First-principles data

Within MACE-MPA-0 (machine-learned potential), InAlBAs3 in P3m1 (remark: without LO-TO splitting) is found to have a highest Γ-point phonon frequency of 446 cm-1.

ZnGa2SnAs4 in I-42m, #121 was studied in GGA-PBEsol, where its C44 equals 47.93 GPa, its Poisson's ratio (Voigt–Reuss–Hill average) equals 0.259, its longitudinal wave velocity of the polycrystalline aggregate equals 4.587 km s⁻¹, its transverse acoustic velocity vT in polycrystalline form equals 2.617 km s⁻¹ and its Debye temperature from elastic constants equals 301.0 K.